Calculated properties

Calculations on La₂Cu₉In₃ (Pnnm) with r²SCAN yield a mean atomic volume of 16.9 Å³ per atom.
With HSE, we obtain for Cu2ZnGeTe4 (I-42m) (no spin) a mean atomic volume of 27.5 Å³ per atom.
With r²SCAN, we obtain for Mn₂Ga₃ (P4/mmm) a mean atomic volume of 15.1 Å³ per atom.
Calculations on Ba₂Zr₇O₁₆ (R3̄) with HSE yield a mean atomic volume of 13.1 Å³ per atom.
Calculations on RbC2O2 (C2/m) with r²SCAN yield a mean atomic volume of 16.4 Å³ per atom.
With r²SCAN, we obtain for TiNbPSe (R3m) (no spin) a mean atomic volume of 17.4 Å³ per atom.
With r2SCAN+rVV10, we obtain for SrLaGa₃ (Cmcm) a mean atomic volume of 26.3 Å³ per atom.
Calculations on RuIr (P6̄m2) with r²SCAN yield a mean atomic volume of 13.8 Å³ per atom.